{"compound": "Pb2HfSnO6", "space_group": "Pmm2", "method": "DFT-PBEsol", "electron band mass [m_e]": 0.34}
{"compound": "ordered HfS1.5Se0.5", "space_group": "P3m1, trigonal", "system": "8 GPa", "method": "mBJ", "electron band mass [m_e]": 0.54}
{"compound": "KLaO6Ti2", "space_group": "Amm2, orthorhombic", "method": "r²SCAN+rVV10", "electron band mass [m_e]": 1.00}
{"compound": "AlBGa4N6", "space_group": "Cm, monoclinic", "method": "DFT-PBEsol", "electron band mass [m_e]": 0.26}
{"compound": "wurtzite AlSb", "space_group": "P6_3mc, hexagonal", "system": "ε_biax = +1.5% in the (0001) plane", "method": "PBE+D3", "electron band mass [m_e]": 0.15, "observed": "unstrained AlSb (F-43m): electron mass 0.3 m_e (approximate)"}
{"compound": "ordered ZnS0.625Se0.375", "space_group": "P3m1, trigonal", "method": "PBE+D3(BJ)", "electron band mass [m_e]": 0.15}
{"compound": "Zn4S3Se", "space_group": "P3m1", "method": "DFT-PBE", "electron band mass [m_e]": 0.16}
{"compound": "Al3As2P", "space_group": "P3m1, trigonal", "method": "DFT-PBEsol", "electron band mass [m_e]": 0.32}